| Crystal | Space group | Case | Method | Result |
|---|---|---|---|---|
| C$_{10}$H$_{14}$Cl$_2$N$_{10}$O | P2/c | - | HSE06 | calculated band gap E$_g$ 4.5 eV |
| Ru1 Zn2 Zr1 | Pmmn | - | r2SCAN | intensity reflection coefficient at 450 nm 53 %; intensity reflection coefficient at 550 nm 55 %; intensity reflection coefficient at 633 nm 56 %; intensity reflection coefficient at 650 nm 56 % |
| Fe1 O7 P2 | P2$_1$ | - | r2SCAN+U | ΔE to next VB (same spin) 0.12 eV |
| Ir4 La1 Sr1 | F$\bar{4}$3m | - | r2SCAN | orbital-resolved DOS at E$_F$ for Sr 4d (eV⁻¹ per Sr atom) 0.16; orbital-resolved DOS at E$_F$ for La 5d (eV⁻¹ per La atom) 0.28; orbital-resolved DOS at E$_F$ for La 4f (eV⁻¹ per La atom) 0.063; orbital-resolved DOS at E$_F$ for Ir 5d (eV⁻¹ per Ir atom) 1.38 |
| elpasolite-type (NH$_4$)$_2$NaAlF$_6$ | - | - | r2SCAN | EFG V$_{zz}$ (Na) 0.00 ×10²¹ V/m²; EFG V$_{zz}$ (Al) 0.00 ×10²¹ V/m²; EFG V$_{zz}$ (N) 0.00 ×10²¹ V/m²; EFG V$_{zz}$ (H) 3.22 ×10²¹ V/m²; (V$_{xx}$ − V$_{yy}$)/V$_{zz}$ at the H site 0.00; unsigned quadrupole coupling constant (QCC) of H 0.223 MHz |
| Sb1 Te2 | P$\bar{3}$m1 | - | r2SCAN+rVV10 | tellurium 5p band centre (filled states only, Fermi level at zero) -2.39 eV |
| Hf2Rh3Ir3 | Pmmm | - | r2SCAN | ⟨q$_{Bader}$⟩(Hf) 1.85 e; ⟨q$_{Bader}$⟩(Rh) -0.46 e; ⟨q$_{Bader}$⟩(Ir) -0.77 e |
| C1 N1 Ti2 | R$\bar{3}$m | - | r2SCAN | ω$_p$ 6.20 eV; √⟨v_F²⟩ 6.57 ×10⁵ m/s; ρ·λ 8.79 ×10⁻¹⁶ Ω m²; lowest plasma frequency ω$_p$ 6.10 eV; maximum plasma frequency 6.25 eV; resistivity × MFP along the best axis 8.72 ×10⁻¹⁶ Ω m² |
| CsKHfSe3 | C2/c | - | r2SCAN+rVV10 | formation enthalpy -1.6 eV per atom |
| Sn2AsTe | R-3m | - | r2SCAN+rVV10 | real part of the dielectric function at 633 nm -26; imaginary relative permittivity (2nk) at 633 nm 39 |
| Mg2InSi | P21/m | - | r2SCAN | λ$_{dip}$ (reflectance) 690 nm; reflectivity at the bottom of the spectral dip 58 % |
| CH8BeF4LiNO | P21/c | - | r2SCAN+rVV10 | ⟨q$_{Bader}$⟩(Li) 0.91 e; ⟨q$_{Bader}$⟩(Be) 1.78 e; ⟨q$_{Bader}$⟩(C) 0.29 e; ⟨q$_{Bader}$⟩(O) -1.28 e; ⟨q$_{Bader}$⟩(N) -1.13 e; ⟨q$_{Bader}$⟩(H) 0.37 e |
| B1 Pd2 Rh4 Sn2 | I4/mmm | - | r2SCAN | imaginary part of the interband dielectric function at 0.5 eV 30; imaginary part of the interband dielectric function at 0.75 eV 33; imaginary part of the interband dielectric function at 1 eV 56; imaginary part of the interband dielectric function at 1.25 eV 76; imaginary part of the interband dielectric function at 1.5 eV 41; imaginary part of the interband dielectric function at 2 eV 24 |
| Ba1 In1 Nb1 O5 | C2/c | - | r2SCAN | EFG V$_{zz}$ (Ba) 17.8 ×10²¹ V/m²; (V$_{xx}$ − V$_{yy}$)/V$_{zz}$ at the Ba site 0.43; unsigned quadrupole coupling constant (QCC) of Ba 102 MHz; highest Ba NQR frequency 52.3 MHz; EFG V$_{zz}$ (In) 4.07 ×10²¹ V/m²; (V$_{xx}$ − V$_{yy}$)/V$_{zz}$ at the In site 0.34 |
| Bi1 K1 P2 Se6 | P2$_1$ | - | r2SCAN+rVV10 | average electron effective mass 2.30 m_e |
| Mn3 Rh1 | I4/mmm | - | r2SCAN | saturation magnetisation μ_0M_s 0.041 T; spin polarisation at the Fermi level 7 % |
| Cs2 Hg2 Pb1 Te4 | C2/m | - | r2SCAN+rVV10 | cell volume per atom 38 A^3/atom |
| Al2 La5 Sb1 | I4/mcm | Mössbauer signal from 121Sb nuclei | r2SCAN | chemical isomer shift of antimony with respect to InSb 1.44 mm/s; quadrupolar coupling constant at the Sb nucleus 0.60 mm/s; EFG V$_{zz}$ (Sb) -1.36 ×10²¹ V/m²; (V$_{xx}$ − V$_{yy}$)/V$_{zz}$ at the Sb site 0.00 |
| Ba2 Mn3 O18 Se6 | P2$_1$/c | - | r2SCAN+U | EFG V$_{zz}$ (Ba) 4.09 ×10²¹ V/m²; (V$_{xx}$ − V$_{yy}$)/V$_{zz}$ at the Ba site 0.80; unsigned quadrupole coupling constant (QCC) of Ba 23.4 MHz; highest Ba NQR frequency 12.9 MHz |
| C$_{10}$H$_{13}$NO | P1 | - | r2SCAN+rVV10 | m$_e$* along a 0.83 m_e; electron effective mass at 10° from the normal to the ab plane 3.6 m_e |
| Au1 Sb4 Sn5 | I4/mmm | - | r2SCAN+rVV10 | G 24.3 GPa; E 64.6 GPa; transverse contraction ratio 0.33; crystallographic density D$_x$ 7.78 g cm⁻³; K 63.1 GPa; universal anisotropy 3.4 |
| Ta2VCr3 | R-3m | - | r2SCAN | orbital-resolved DOS at E$_F$ for Ta 5d (eV⁻¹ per Ta atom) 0.32; orbital-resolved DOS at E$_F$ for V 3d (eV⁻¹ per V atom) 0.57; orbital-resolved DOS at E$_F$ for Cr 3d (eV⁻¹ per Cr atom) 0.61 |
| CuCo(PO4)2 | P21/m | - | r2SCAN+U | per-atom electron population of the occupied O(2p) states 5.0; occupied O 2p band centre relative to the VBM -3.06 eV |
| La1 Ni8 P2 | C2/m | - | r2SCAN | imaginary part of the interband dielectric function at 3 eV 11; imaginary part of the interband dielectric function at 5 eV 6.3 |
| Ca1 O6 U2 | Immm | - | r2SCAN+U shifted to the HSE06 gap | calculated blueshift of the absorption onset from the bandgap 0.32 eV; photon energy at which the direct absorption coefficient reaches 10 μm⁻¹ 3.01 eV; direct absorption coefficient at 589 nm 0.00 per μm; theoretical maximum power conversion efficiency of a 0.5 μm thick solar cell from direct absorption 6.9 % |
| Mg1 Pd1 Sm1 | P$\bar{6}$2m | - | r2SCAN | hyperbolic bandwidth 0.00 eV; mean imaginary part of the interband dielectric function from 800 to 2500 nm 41 |
| C2 Sc1 W1 | R$\bar{3}$m | - | r2SCAN | intensity reflection coefficient at 450 nm 43 %; intensity reflection coefficient at 550 nm 42 %; intensity reflection coefficient at 633 nm 42 %; intensity reflection coefficient at 650 nm 42 % |
| Mn1 Ni2 O24 P6 Ti3 | R3 | - | r2SCAN+U | EFG V$_{zz}$ (Mn) 3.12 ×10²¹ V/m²; (V$_{xx}$ − V$_{yy}$)/V$_{zz}$ at the Mn site 0.00; unsigned quadrupole coupling constant (QCC) of Mn 24.9 MHz; highest Mn NQR frequency 7.47 MHz |
| Al2 Fe1 Se4 | I$\bar{4}$ | - | r2SCAN | magnetization M 0.0 μB/atom |
| C$_{15}$H$_{14}$Br$_2$N$_2$O$_3$ | P$\bar{1}$ | - | r2SCAN+rVV10 | ΔE$_{hull}$ 307 meV per atom; energy of cohesion 4.87 eV per atom; crystallographic density D$_x$ 1.88 g cm⁻³ |
| Nb1 Sn6 V6 | P6/mmm | - | r2SCAN | intensity reflection coefficient at 450 nm 45 %; intensity reflection coefficient at 550 nm 50 %; intensity reflection coefficient at 633 nm 51 %; intensity reflection coefficient at 650 nm 51 % |
| Ac1 In2 Mg4 | R$\bar{3}$m | - | r2SCAN | imaginary part of the interband dielectric function at 3 eV 14; imaginary part of the interband dielectric function at 5 eV 2.7 |